{"formula": "one monolayer of SnGeTe2 in the SnS structure type, oriented with Ge,Te above and Sn,Te below", "case": "optimized from a polar starting geometry", "xc": "DFT (LDA)", "remark": "not checked against measurements", "lattice constant along the armchair axis [Å]": 4.385, "lattice constant along the zigzag axis [Å]": 4.292, "thickness between its outer atomic planes [Å]": 3.03, "polar displacement of the metals along the armchair axis [Å]": 0.201, "in-plane 2D polarization [pC/m]": 236, "electrostatic potential step (vacuum above minus below) [V]": -0.298}